{"compound": "orthorhombic Ca4 N2 Sn3 Sr3", "space_group": "Cmmm", "method": "DFT (r2SCAN)", "interband ε2 (3 eV)": 12, "interband ε2 (5 eV)": 5.2}
{"compound": "orthorhombic Hf2 Pt1 Zn1", "space_group": "Amm2", "method": "DFT (r2SCAN)", "formation energy [eV per atom]": -0.68}